First-principles data

Hg3CdSSe3 (Pm) by PET-MAD-S 1.6 (machine-learned potential) => G_Hill 13.53 GPa, aggregate Young's modulus Y (VRH) 37.15 GPa, frequency of the highest optical mode at Γ in the computed cell 247.7 cm⁻¹, E_mix (ref. Cd4SSe3 and Hg4SSe3, both Pm) 1.627 meV atom⁻¹, Poisson's ratio (Voigt–Reuss–Hill average) 0.373, polycrystalline longitudinal sound velocity 3.058 km s⁻¹
Al3AuCu2Zr3 (P-62m) by vdW-DF-cx => density of states N(E) averaged over approximately EF ± 0.2 eV 0.380 states/eV per atom